1. beryllium and titanium co-doped AlN, rocksalt phase, at 8.33% and 8.33% of the cation sites, respectively, fully relaxed Al<sub>40</sub>Be<sub>4</sub>Ti<sub>4</sub>N<sub>48</sub> supercell, one special quasi-random structure: r2SCAN+rVV10 effective coordination number of Al 6.0, mean bond length of Al 2.017 Å, effective coordination number of Ti 5.7, mean bond length of Ti 2.033 Å, effective coordination number of Be 3.3, mean bond length of Be 1.810 Å
2. rock salt Al0.67Sc0.33N with P on 2.08% of the anion sites, fully relaxed Al<sub>32</sub>Sc<sub>16</sub>PN<sub>47</sub> supercell, one special quasi-random structure: r2SCAN+rVV10 effective coordination number of Al 5.7, mean bond length of Al 2.064 Å, effective coordination number of Sc 5.8, mean bond length of Sc 2.174 Å, effective coordination number of N 5.7, mean bond length of N 2.094 Å
3. layered hexagonal phase of AlN containing lithium at 12.5% and vanadium at 12.5% of the cation sites, constrained to stay flat, fully relaxed Al<sub>36</sub>Li<sub>6</sub>V<sub>6</sub>N<sub>48</sub> supercell, one special quasi-random structure: r2SCAN+rVV10 effective coordination number of Al 4.5, mean bond length of Al 1.931 Å, effective coordination number of V 4.3, mean bond length of V 1.876 Å, effective coordination number of Li 4.8, mean bond length of Li 2.053 Å
4. sphalerite-structure AlN:(Mg,Ge) with 12.5 at.% Mg and 12.5 at.% Ge relative to all cations, fully relaxed Al<sub>36</sub>Mg<sub>6</sub>Ge<sub>6</sub>N<sub>48</sub> supercell, one special quasi-random structure: r2SCAN+rVV10 effective coordination number of Al 3.9, mean bond length of Al 1.891 Å, effective coordination number of Ge 3.9, mean bond length of Ge 1.874 Å, effective coordination number of Mg 4.0, mean bond length of Mg 2.035 Å
5. tetragonal P42/nmc ZrO<sub>2</sub> with Al substituting 3.12% of the cation sites and H substituting 1.56% of the anion sites, fully relaxed Zr<sub>31</sub>AlO<sub>63</sub>H supercell, one special quasi-random structure: r2SCAN+rVV10 effective coordination number of Al 4.0, mean bond length of Al 1.829 Å, effective coordination number of Zr 6.7, mean bond length of Zr 2.151 Å, effective coordination number of O 3.2, mean bond length of O 2.136 Å
6. rock salt Al0.75Sc0.25N with Mg on 2.08% of the cation sites and Zr on 2.08% of the cation sites, stress-free, one quasi-random Al34Sc12ZrMgN48 cell: r2SCAN+rVV10 effective coordination number of Al 5.9, mean bond length of Al 2.062 Å, effective coordination number of Sc 5.9, mean bond length of Sc 2.156 Å, effective coordination number of Mg 5.8, mean bond length of Mg 2.141 Å
7. Al,P co-doped antipolar orthorhombic Pbca HfO<sub>2</sub> with 9.38% Al and 9.38% P on the cation sites, fully relaxed Hf<sub>26</sub>Al<sub>3</sub>P<sub>3</sub>O<sub>64</sub> supercell, one special quasi-random structure: r2SCAN+rVV10 effective coordination number of Al 4.7, mean bond length of Al 1.889 Å, effective coordination number of Hf 6.4, mean bond length of Hf 2.117 Å, effective coordination number of P 3.9, mean bond length of P 1.564 Å
8. zinc blende AlN with Mg on 25% of the cation sites and Sn on 25% of the cation sites, stress-free, one quasi-random Al24Mg12Sn12N48 cell: r2SCAN+rVV10 effective coordination number of Al 3.9, mean bond length of Al 1.904 Å, effective coordination number of Sn 4.0, mean bond length of Sn 2.061 Å, effective coordination number of Mg 3.9, mean bond length of Mg 2.061 Å